- iPrOH adsorbed on fluorinated rutile TiO2(110), with 5.2 terminal F and 5.2 bridging F per nm², coverage 0.87 per nm², intact: r2SCAN+rVV10 (remark: not checked against measurements; depends on the slab's thickness; the surface is metastable, as it has a lower form) Ead (negative values indicate attraction to the surface) -0.74 eV
- bixbyite In₂O₃ (Ia3̄), Si–N defect pair (Si_In–N_O), charge 0, C1 symmetry, local vibrational mode: the 5th highest of 7 found about its light atoms: r2SCAN (remark: the structure may be metastable in r2SCAN) kinetic energy distribution (KED) fraction for the more strongly contributing of 2 O atoms located 1.72 Å from the defect Si 0.23, fraction of the mode's kinetic energy on an O atom 1.72 Å from the defect's Si (smaller fraction of 2 such atoms) 0.21, proportion of the vibrational mode's kinetic energy localised on the silicon of the defect 0.19, fraction of the mode's kinetic energy on a nearby O atom (larger contribution of 2 such atoms) 0.04, squared amplitude of the normalized mass-weighted eigenvector on a nearby O atom (smaller value of 2 such atoms) 0.03, proportion of the vibrational mode's kinetic energy localised on the nitrogen of the defect 0.02
- bare (100) surface of TiN, ordered monolayer of the thiol C12H10S (R-SH → RS* + ½ H2, R = biphenyl-4-yl), 3.2 molecules per nm², 2 per cell: BEEF-vdW on rev-vdW-DF2 geometries (remark: this kind of calculation missed its lab check; such changes were mostly too negative) ΔΦ 0.97 eV
- amorphous SiO₂ with 4.1 OH per 100 Å² of surface, tetrakis(dimethylamido)molybdenum adsorbed on a full inhibitor layer of (dimethylamino)trimethylsilane (bound by SiMe3(NMe2) + H* → SiC3H9* + C2H7N; 2.8 per nm²), 1.45 nm² cell, gas at 10 Pa: transition-state theory on ωB97M-V//r2SCAN+rVV10 (remark: not checked against measurements; one patch of a glass that a learned potential made; the slab has a lower form; with estimated vibrations) lg θeq for molecular adsorption at 250 °C, with no reactions considered -9.6
- amorphous Al₂O₃ with OH (rearranged, 7.2 HCl adsorbed per nm²), removal of one surface atom as AlCl3(g), 1.11 nm² cell: r2SCAN+rVV10 (remark: not checked against measurements; a rebuilt layer, which a real surface needn't reach; an upper bound; one patch of a glass that a learned potential made) removal energy at the easiest site found, with any ligands taken from the surface 2.54 eV
- clean a-InGaZnO₄ slab, surface O atom (bonded to 2 Ga, and to B of the adsorbate; 0.4 Å below the adsorbate-free surface's top heavy atom) beside intact adsorbed BCl3, coverage 0.86 per nm²: PBEsol ΔSCF on r2SCAN+rVV10 geometries (remark: its lab check passed, but had no case like this; one small patch, and a learned potential made the glass; partly dissociated, with a bond stretched by over 18%; at best metastable, as a reacted form is lower) oxygen 1s ionisation energy referred to the adsorbate-free surface's vacuum level after calibration against a single measured line 537.80 eV, O 1s CLS relative to the substrate component 1.72 eV
- the reaction Si2H6* → 2 SiH3* on Si-terminated C54-TiSi2(111) precovered with 8.8 Si per nm², 1.36 nm² cell: RPBE//rev-vdW-DF2 Ea of the reverse step, with the products adsorbed apart as the reference 1.94 eV, apparent activation energy relative to the gas-phase reactant 1.33 eV
- Si, N–Al defect pair (N_Si–Al_Si), charge -1, spin 1/2, about Cs symmetry, nucleus: Si with 4 Si at 2.35 to 2.36 Å, 5.84 Å from the atom with the most spin, mean of 2 alike: HSE06 (remark: the isotropic part lacks core polarization) ²⁹Si isotropic hyperfine coupling constant -19.7 MHz, axial spin-dipolar term b of the ²⁹Si A-tensor (A∥ = a_iso + 2b) -1.96 MHz
- wurtzite AlN with Y on 41.7% of the cation sites, stress-free, one quasi-random Al28Y20N48 cell: HSE06 static relative permittivity εr normal to c at constant strain 10.98, static dielectric constant parallel to c at constant strain, ε∥^S 14.40
- amorphous Ga-Zn-O with Ga:Zn = 5:1, Ga atom (neighbours O at 1.84, 1.85, 1.88 and 1.94 Å; nearest metal Ga at 2.69 Å; 4.61 Å from the defect) at an O vacancy (charge +1; the missing O was bonded to 3 Ga; nearest metals Ga at 2.0 Å, Ga at 2.4 Å, Ga at 2.5 Å, Ga at 3.1 Å and Zn at 3.5 Å): HSE06 on r2SCAN geometries (remark: not checked against measurements; a learned potential made the glass; this method's Ga and In couplings were 30 to 70% too small in two measured radicals; the isotropic part lacks core polarization; this form is never the stable one in HSE06) ⁶⁹Ga Fermi-contact hyperfine constant 68.7 MHz, ⁶⁹Ga principal HFCC (smallest in magnitude) 66.4 MHz, principal value of A(⁶⁹Ga) with the second-largest magnitude 66.9 MHz, ⁶⁹Ga hyperfine tensor eigenvalue of greatest magnitude 72.8 MHz
- gas-phase reaction Ru(EtCp)(dmpd) → Ru(dmpd) + EtCp, dmpd: 2,4-dimethylpentadienyl: PBE0-D3(BJ) (remark: not checked against measurements) molar reaction enthalpy at 298 K 499.4 kJ mol⁻¹, ΔS_rxn (298 K, 1 bar) 229 J/(mol K)
- gas-phase reaction ZrCl4(py) → ZrCl4 + pyridine, py: pyridine: ωB97M(2)//PBE0-D3(BJ) (remark: not checked against measurements) BDE_298 97.7 kJ mol⁻¹
- 4H-SiC (P6₃mc), Bi incorporated on the Si sublattice (Bi_Si), 4H polytype, hexagonal (h) Si site, charge +1, no free-carrier scattering, averaged over directions: PBEsol (partly with r2SCAN force constants) + T-matrix and Boltzmann transport (remark: the same calculation in r2SCAN missed its lab check on dopants that give free carriers; the defect's scattering is probably a little low; rough, as it's largely extrapolated to long waves; from a small supercell, whose images affect the defect strongly) phononic thermal conductivity at 300 K with 1 × 10²¹ defects per cubic centimetre 35.3 W/mK
- post-reaction complex of the ligand exchange MoOF₄ + BH₃ → MoH(O)F₃ + BH₂F in the gas phase, singlet: ωB97X-D3(BJ) entropy relative to the separated reactants at 298 K and 1 bar -139.4 J/(mol K), length of the additional Mo-B bond between the two reactants 2.63 Å, bond order (Mayer) of the additional Mo···B bonding interaction between the reactants 0.22, Hirshfeld group charge Q of the atoms originating from the first reactant 0.10 e
- monoclinic HfO₂ (P2₁/c), native Hf interstitial (Hfᵢ), net spin 0 μB at charge +4 and 1 μB at charge +3: HISS (remark: an unsure charge correction; the host also self-traps holes; such values missed their lab check) emission bandwidth at 0 K for hole capture by a center of charge +3 0.51 eV
- the aqueous cleavage of the Si-C bond of Si(OH)3-CH2CH2SiH3 (a cluster model of SiC or SiCO) by F⁻, 3 further explicit waters, etchant at 1 mol/L, associative path: ωB97M-V/C-PCM//B3LYP-D4 (remark: this method missed its lab check) relative Gibbs energy of the pre-reactive complex (25 °C, separated reactants as zero) 5.9 kJ mol⁻¹, ΔG_TS1 relative to the sum of the isolated reactants (Si–F bond making, T = 25 °C) 52.0 kJ mol⁻¹, G_rel of the intermediate (adduct, 25 °C, separated reactants as reference) 38.7 kJ mol⁻¹, ΔG‡(TS2) with respect to the separated reactants for Si–C scission with H transfer at 25 °C 161.9 kJ mol⁻¹, G(product complex) − G(separated reactants) at 25 °C -63.2 kJ mol⁻¹
- the gas-phase ion-pair formation e⁻ + TeBr → Te⁺ + Br⁻ + e⁻: ωB97M-V//ωB97X-D3(BJ) (remark: not checked against measurements) thermochemical reaction threshold ΔE(0 K) 7.91 eV
- third transition state in the aqueous cleavage of the Si-O bond of Si(OSiH3)(OH)2-OSiH3 (a cluster model of SiO2) by acetic acid, 3 further explicit waters, etchant at 1 mol/L, associative path; at this point: Si-O breaks: B3LYP-D4/C-PCM d(Si–O) for the bond to the leaving group 2.346 Å, imag. freq. (abs. value) 123 1/cm
- clean Ru(0001) surface, reaction Hf(NMe2)4 → C8H23HfN4* + H* (by C-H scission; Hf(NMe2)4 = tetrakis(dimethylamido)hafnium) at a full inhibitor layer of methanethiol (bound by MeSH → CH3S* + ½ H2; 6.3 per nm²), 1.57 nm² cell: r2SCAN+rVV10 atoms-in-molecules (AIM) charge of the reacting Ru atom at the transition state 0.08 e, atoms-in-molecules (AIM) charge of the reacting C atom at the transition state 0.53 e, atoms-in-molecules (AIM) charge of the reacting H atom at the transition state -0.16 e
- pair of neutral C and Co atoms in vacuum, lowest electronic state found, relative to the separate atoms: scalar-relativistic Hartree-Fock (remark: not checked against measurements) interatomic potential at 0.8 Å 53.02 eV, interatomic potential at 0.9 Å 30.49 eV, interatomic potential at 1 Å 18.46 eV, interatomic potential at 1.1 Å 11.93 eV, interatomic potential at 1.2 Å 8.115 eV, interatomic potential at 1.3 Å 5.433 eV
- perovskite CaTiO3 with 1 Sc for Ti and 1 Nb for Ti in 8 formula units, lowest arrangement found, stress-free, space group P1, pseudocubic axes a ≤ b ≤ c: LDA (remark: not checked against measurements; the cell is polar, so this may be a frozen ferroelectric's response; includes local shifts around the defects) ionic dipole moment per unit volume from formal charges 3.9 μC/cm2
- non-crystalline In–Ga–Zn oxide with [In]:[Ga]:[Zn] = 2:2:1, O atom (neighbours Ga at 1.83 Å (which has 4 O), Ga at 1.87 Å (4 O), In at 2.32 Å (6 O)), defect-free, quenched sample 1, 1 eV broadening, energy scale calibrated to ZnO's measured peak: r2SCAN with a full core hole (remark: not checked against measurements; a learned potential made the glass) oxygen K-edge photoabsorption cross section at peak 1 of 3 0.94 Mb, X-ray absorption cross-section σ at the 2nd of 3 O K-edge peaks 1.04 Mb, O K-edge NEXAFS cross section at the 3rd of 3 maxima 0.40 Mb
- reaction Rh(cod)(Cp)* → Rh(cyclo[CH2CH2CHCHCH2CHCHCH])(Cp)* + H* on Rh(111) precovered with 1.3 (Cp) per nm², 1.57 nm² cell, cod: 1,5-cyclooctadiene: rev-vdW-DF2 carbon-hydrogen distance in the activated complex (bond being broken) 1.54 Å, rigid-slab imaginary frequency at the first-order saddle point, given as a positive number 856 1/cm, q_Bader(ads) at the TS 0.02 e, ZPE correction to the forward barrier -0.13 eV
- fcc Cu bicrystal boundary of Σ3 asymmetric tilt type, (110)∥(114), tilt axis [11̄0]: r2SCAN shortest Cu–Cu interatomic distance 2.42 Å